compound  case  theory  remark  result
Si(OEt)4 adsorbed on amorphous SiO2 with 4.1 Si-CH3 per nm²  undissociated, 0.69 molecules/nm²  ωB97M-V//r²SCAN+rVV10  not checked against measurements; one small patch, and a learned potential made the glass  binding energy to the surface (negative if bound) -0.88 eV
CoCp(CO)2 adsorbed on hydroxylated α-Al2O3(0001), with 15.3 bridging OH per nm²  undissociated, 0.73 molecules/nm²  RPBE-D3//r²SCAN+rVV10  not checked against measurements  binding energy to the surface (negative if bound) -0.85 eV
HBr adsorbed on β-Si3N4(0001) with 6.0 NH2 and 6.0 NH per nm²  coverage 0.67 per nm², intact  RPBE-D3//r²SCAN+rVV10  not checked against measurements; at best metastable, as a reacted form is lower in r2SCAN+rVV10  binding energy to the surface (negative if bound) -0.20 eV
EtSH adsorbed on fluorinated monoclinic HfO2(-111), with 18.3 F per nm²  coverage 0.76 per nm², intact  r²SCAN+rVV10  not checked against measurements; the surface is metastable, as it has a lower form; a bond of the surface opens  binding energy to the surface (negative if bound) -0.95 eV
MoO2Cl2 adsorbed on the clean, buckled-dimer Ge(100)-p(2×2) surface  undissociated, 0.78 molecules/nm²  RPBE-D3//r²SCAN+rVV10  the same calculation in r2SCAN+rVV10 missed its lab check  binding energy to the surface (negative if bound) -1.02 eV
SiHCl3 adsorbed on Rh(111)  -  r²SCAN+rVV10//rev-vdW-DF2  the same calculation in rev-vdW-DF2 missed its lab check; some starts fell apart, so it may be short-lived; the slab's lower magnetic state isn't used  ΔE_ads (negative for stable adsorption) -0.77 eV; formation energy w.r.t. HCl(g) + SiH4(g) + H2(g) -3.31 eV
adsorbed O2 on Ru(0001) with preadsorbed C2H5 at 5.9 per nm²  supercell area of 1.02 nm²  r²SCAN+rVV10//rev-vdW-DF2  the same calculation in rev-vdW-DF2 missed its lab check on clean surfaces; an adsorbed state may be short-lived  ΔE_ads (negative for stable adsorption) -1.80 eV
AlCl3 adsorbed on Al-terminated Al3Ti(110)  -  r²SCAN+rVV10//rev-vdW-DF2  the same calculation in rev-vdW-DF2 missed its lab check  ΔE_ads (negative for stable adsorption) -2.14 eV; formation energy w.r.t. Al(s) + HCl(g) + H2(g) -5.27 eV
SiH3OC(CH3)(CHC(CH3)(O)) adsorbed on Ir(111)  -  RPBE//rev-vdW-DF2  the same calculation in rev-vdW-DF2 missed its lab check; a lower, chelated state may have been missed  ΔE_ads (negative for stable adsorption) 0.44 eV; formation energy relative to CH4(g), H2O(g), SiH4(g) and H2(g) 6.64 eV
NO adsorbed on Si(100)-(2×1), with one H on each dimer atom  coverage 0.85 per nm², intact  r²SCAN+rVV10  not checked against measurements; at best metastable, as a reacted form is lower in r2SCAN+rVV10  binding energy to the surface (negative if bound) -0.20 eV
ZrCl4 + bare wurtzite ZnO(10-10) system  undissociated, 0.75 molecules/nm²  ωB97M-V//r²SCAN+rVV10  not checked against measurements  binding energy to the surface (negative if bound) -4.30 eV
MoCl5 on hydroxylated monoclinic ZrO2(-111) with 4.5 bridging OH per nm²  undissociated, 0.75 molecules/nm²  rev-vdW-DF2//r²SCAN+rVV10  not checked against measurements; a bond of the surface opens  binding energy to the surface (negative if bound) -2.78 eV
BH3 adsorbed on the bare (110) facet of Mo  undissociated, 0.89 molecules/nm²  RPBE  the same calculation in r2SCAN+rVV10 missed its lab check; counts from the monomer, though the vapour can be largely dimers  binding energy to the surface (negative if bound) -2.48 eV
AlCl3 on the fluorinated (111) surface of bixbyite In2O3 carrying 10.1 F atoms per nm²  undissociated, 0.56 molecules/nm²  rev-vdW-DF2//r²SCAN+rVV10  not checked against measurements; one of several forms of this termination; counts from the monomer, though the vapour can be largely dimers; a bond of the surface opens  binding energy to the surface (negative if bound) -2.45 eV
RhCl3 adsorbed on Si-terminated MnP-type RhSi(011) (axes b < a < c)  -  r²SCAN+rVV10//rev-vdW-DF2  the same calculation in rev-vdW-DF2 missed its lab check; some starts fell apart, so it may be short-lived  ΔE_ads (negative for stable adsorption) -4.97 eV; formation energy w.r.t. Rh(s) + HCl(g) + H2(g) -2.36 eV
AlFI2 on Al-terminated gamma-TiAl(110)  -  r²SCAN+rVV10//rev-vdW-DF2  the same calculation in rev-vdW-DF2 missed its lab check; some starts fell apart, so it may be short-lived; the slab's lower magnetic state isn't used  ΔE_ads (negative for stable adsorption) -2.56 eV; formation energy taking Al(s), HF(g), HI(g) and H2(g) as the reference states -5.71 eV
clean AlN(10-10) with adsorbed SiH3(NiPr2)  undissociated, 1.08 molecules/nm²  rev-vdW-DF2//r²SCAN+rVV10  not checked against measurements; at best metastable, as a reacted form is lower in r2SCAN+rVV10  binding energy to the surface (negative if bound) -1.43 eV
SiHCl3 adsorbed on bare CoSi2(111), ending in a Si-Co-Si trilayer  coverage 0.91 per nm², intact  r²SCAN+rVV10  not checked against measurements; at best metastable, as a reacted form is lower in r2SCAN+rVV10  binding energy to the surface (negative if bound) -0.40 eV
Ni(tmeda)Cl2 adsorbed on Al/Ni-terminated NiAl(110) precovered with 12.2 Al per nm²  1.64 nm² cell, tmeda: tetramethylethylenediamine  optB88-vdW//rev-vdW-DF2  the same calculation in rev-vdW-DF2 missed its lab check on clean surfaces; an adsorbed state may be short-lived; it may split as it lands  ΔE_ads (negative for stable adsorption) -2.19 eV; adsorption energy relative to that on the clean surface (positive = destabilized) -0.42 eV
SiH4 on rutile TiO2(110) with a fluorinated surface of 5.2 terminal and 5.2 bridging F per nm²  undissociated, 0.87 molecules/nm²  HSE06-D3//r²SCAN+rVV10  not checked against measurements; depends on the slab's thickness; the surface is metastable, as it has a lower form; at best metastable, as a reacted form is lower in r2SCAN+rVV10  binding energy to the surface (negative if bound) -0.26 eV
atomic H adsorbed on Si0.5Ge0.5(100), with OH on each dimer's Si and H on its Ge, on alternate sides of the row  coverage of 0.82 nm⁻²  ωB97M-V//r²SCAN+rVV10  not checked against measurements; one random arrangement of the alloy; a bond of the surface opens  binding energy to the surface (negative if bound) -1.56 eV; adsorption energy relative to ½ H2 0.80 eV
HCl/F-covered GaN(0001), 3 F per 4 top Ga  undissociated, 0.95 molecules/nm²  RPBE-D3//r²SCAN+rVV10  not checked against measurements; the slab has an unscreened polarization field; at best metastable, as a reacted form is lower in r2SCAN+rVV10  binding energy to the surface (negative if bound) -0.17 eV
cyclo-CH2CH2CH2CH2CHCH adsorption structure on Cu(111)  -  RPBE//rev-vdW-DF2  the same calculation in rev-vdW-DF2 missed its lab check  ΔE_ads (negative for stable adsorption) 0.42 eV; formation energy with CH4(g) and H2(g) as reference states 6.44 eV
octafluorocyclobutane adsorbed on a free monolayer of MoS2  coverage 0.72 per nm², intact  rev-vdW-DF2//r²SCAN+rVV10  not checked against measurements  binding energy to the surface (negative if bound) -0.27 eV
NO on W(110) precovered with 0.5 ML O in threefold hollow sites, (2×1) cell  undissociated, 0.88 molecules/nm²  rev-vdW-DF2  not checked against measurements  binding energy to the surface (negative if bound) -2.91 eV
Cu(P(CH3)3)(acac) adsorbed on Al-terminated θ-CuAl2(001)  acac: acetylacetonate  rev-vdW-DF2  this method missed its lab check; a bond is so stretched that an adsorbate may be little more than its pieces  ΔE_ads (negative for stable adsorption) -3.72 eV; formation energy E_f with respect to solid copper and gaseous CH4, H2O, PH3 and H2 3.29 eV
dicobalt hexacarbonyl tert-butylacetylene adsorbed on bare amorphous InGaZnO4  undissociated, 0.86 molecules/nm²  r²SCAN+rVV10  not checked against measurements; one small patch, and a learned potential made the glass  binding energy to the surface (negative if bound) -1.51 eV
cyclo[C(CH3)CH2CH2CH2CH](ads) on Al3Sc(111), Al/Sc-terminated  -  r²SCAN+rVV10//rev-vdW-DF2  the same calculation in rev-vdW-DF2 missed its lab check  ΔE_ads (negative for stable adsorption) -0.68 eV; formation energy with CH4(g) and H2(g) as reference states 5.27 eV
tricarbonyl(2,3-dimethylbutadiene)ruthenium adsorbed on bare TiN(100)  coverage 0.86 per nm², intact  rev-vdW-DF2  the same calculation in r2SCAN+rVV10 missed its lab check  binding energy to the surface (negative if bound) -1.27 eV